Computed values

[r2SCAN+rVV10] ZrTa2Se6 (C2/m): layer thickness z_max − z_min from atomic coordinates = 3.27 Å, monolayer strain on release from the crystal = 0.0 %, bulk layer spacing d = 6.26 Å, shortest distance between atoms in adjacent layers = 3.59 Å
[r2SCAN+rVV10] MnSeS (R3m): layer thickness z_max − z_min from atomic coordinates = 2.78 Å, monolayer strain on release from the crystal = 0.0 %, bulk layer spacing d = 5.90 Å, shortest distance between atoms in adjacent layers = 3.68 Å
[r2SCAN+rVV10] NaReO2F4 (P-421m): layer thickness z_max − z_min from atomic coordinates = 7.43 Å, monolayer strain on release from the crystal = 0.0 %, bulk layer spacing d = 9.08 Å, shortest distance between atoms in adjacent layers = 3.03 Å
[r2SCAN+rVV10] Zn2P2S6 (R-3): layer thickness z_max − z_min from atomic coordinates = 3.20 Å, monolayer strain on release from the crystal = 0.0 %, bulk layer spacing d = 6.43 Å, shortest distance between atoms in adjacent layers = 3.80 Å
[r2SCAN+rVV10] GaSe (R-3m): layer thickness z_max − z_min from atomic coordinates = 4.73 Å, monolayer strain on release from the crystal = 0.0 %, bulk layer spacing d = 8.02 Å, shortest distance between atoms in adjacent layers = 3.94 Å
[r2SCAN+rVV10] C10H18N2O6Zn2 (P21/c): layer thickness z_max − z_min from atomic coordinates = 7.95 Å, bulk layer spacing d = 7.21 Å, shortest distance between atoms in adjacent layers = 1.70 Å
[r2SCAN+rVV10] Co2TeSe3 (C2/m): layer thickness z_max − z_min from atomic coordinates = 3.26 Å, bulk layer spacing d = 5.30 Å, shortest distance between atoms in adjacent layers = 3.32 Å
[r2SCAN+rVV10] SrIr (R-3m): layer thickness z_max − z_min from atomic coordinates = 3.87 Å, monolayer strain on release from the crystal = 1.1 %, bulk layer spacing d = 8.19 Å, shortest distance between atoms in adjacent layers = 4.82 Å
[r2SCAN+rVV10] Sr3Cu2O4Br2 (I4/mmm): layer thickness z_max − z_min from atomic coordinates = 9.66 Å, monolayer strain on release from the crystal = -0.3 %, bulk layer spacing d = 12.11 Å, shortest distance between atoms in adjacent layers = 3.78 Å
[r2SCAN+rVV10] GdHIBr (P63mc): layer thickness z_max − z_min from atomic coordinates = 4.04 Å, monolayer strain on release from the crystal = 0.0 %, bulk layer spacing d = 7.35 Å, shortest distance between atoms in adjacent layers = 4.02 Å
[r2SCAN+rVV10] CrTiTe4 (C2/m): layer thickness z_max − z_min from atomic coordinates = 3.45 Å, bulk layer spacing d = 6.50 Å, shortest distance between atoms in adjacent layers = 3.82 Å
[r2SCAN+rVV10] C14H10Cl4Fe2N8 (P21/c): layer thickness z_max − z_min from atomic coordinates = 14.71 Å, bulk layer spacing d = 14.33 Å, shortest distance between atoms in adjacent layers = 2.30 Å
[r2SCAN+rVV10] SrCoP (P4/nmm): layer thickness z_max − z_min from atomic coordinates = 5.24 Å, monolayer strain on release from the crystal = -1.1 %, bulk layer spacing d = 8.93 Å, shortest distance between atoms in adjacent layers = 4.56 Å
[r2SCAN+rVV10] CrNb2Se6 (P-1): layer thickness z_max − z_min from atomic coordinates = 3.32 Å, monolayer strain on release from the crystal = 0.0 %, bulk layer spacing d = 6.35 Å, shortest distance between atoms in adjacent layers = 3.67 Å
[r2SCAN+rVV10] Li2SeI6 (R-3): layer thickness z_max − z_min from atomic coordinates = 3.31 Å, monolayer strain on release from the crystal = 0.0 %, bulk layer spacing d = 6.67 Å, shortest distance between atoms in adjacent layers = 4.12 Å
[r2SCAN+U+rVV10] MoCl3 (C2/m): layer thickness z_max − z_min from atomic coordinates = 2.83 Å, monolayer strain on release from the crystal = 0.0 %, bulk layer spacing d = 5.87 Å, shortest distance between atoms in adjacent layers = 3.64 Å